DFT results

- MoOCl4 over Ir(111) partly covered by a (2×2) O adlayer of one-quarter monolayer in fcc threefold hollows, coverage 0.98 per nm², intact: vdW-DF2 (remark: at best metastable, as a reacted form is lower in r2SCAN+rVV10) shortest bond from adsorbate Mo to surface O 2.16 Å
- MoOCl4/α-quartz SiO2(0001), geminal silanol density 9.7 nm⁻², coverage 0.70 per nm², intact: r2SCAN+rVV10 shortest bond from adsorbate Mo to surface O 2.47 Å, shortest hydrogen bond (O-H···Cl, from the surface's H to the acceptor) 2.23 Å, largest change in Mo-Cl bond length on adsorption 0.061 Å, largest change in Mo-O bond length on adsorption 0.000 Å
- MoCl5 adsorbed on Ru(0001), with a quarter layer of O in hcp hollows (2×2), coverage 0.99 per nm², intact: rev-vdW-DF2 (remark: at best metastable, as a reacted form is lower in r2SCAN+rVV10) shortest bond from adsorbate Mo to surface O 2.04 Å